Computed values

compound; system; theory; remark; formation energy per metal atom (reference: bulk metal) [eV]; per-atom atomisation energy of the adsorbed cluster into gas-phase atoms, leaving the clean slab [eV]; splitting energy into 4-atom + 2-atom adsorbed clusters [eV]; splitting energy into 3-atom + 3-atom adsorbed clusters [eV]
supported cluster of 6 tantalum atoms on bare β-Si3N4(0001); minimum-energy configuration found, non-reacted with the surface; r2SCAN+rVV10; "this method missed its lab check; rests on an intact structure that is metastable against reacting with the surface; the surface is metastable, as it has a lower form; the flat form isn't level"; 0.97; 7.34; -1.92; -2.04